Crystal	Space group	Functional	Remark	Formation enthalpy [eV atom⁻¹]
CdHgTe2	P3m1	LDA	doubtful: it includes the strain energy of another functional's geometry	-0.20
Pb<sub>3</sub>SnMo<sub>4</sub>O<sub>16</sub>	#146	GGA-PBEsol	-	-1.81
costibite CoSbS	-	GAM	-	0.07
Sr2HgAs2	Cmc21	r2SCAN+D4+SOC	doubtful: it includes the strain energy of another functional's geometry	-1.08
Al<sub>3</sub>PdZr<sub>3</sub>Si<sub>2</sub>	#189	HSE06	-	-0.82
ScInN2	P4/nmm	GGA-PBEsol	-	-0.92
CdSiAsP	I212121	r2SCAN+rVV10	doubtful: it includes the strain energy of another functional's geometry	-0.22
CoFe	#38	MACE-MPA-0 (machine-learned potential)	-	0.06
ordered HfSe<sub>1.5</sub>Te<sub>0.5</sub>	#156	rVV10	-	-1.14
BiAg<sub>3</sub>S<sub>4</sub>	#121	rev-vdW-DF2	-	-0.11
AlBi3Se6	R3m	rVV10	-	-0.43
Ga<sub>3</sub>Sc<sub>4</sub>Si<sub>5</sub>	#8	GGA-PBEsol	-	-0.54
AcSr<sub>2</sub>NaTe<sub>4</sub>	#10	LDA	-	-1.55
Pd<sub>2</sub>WV	#65	LDA	-	-0.09
ZnMoTiHf	#99	PET-OMat-S (machine-learned potential)	-	-0.18
Au<sub>2</sub>Mn	#139	PET-OMat-S (machine-learned potential)	-	-0.14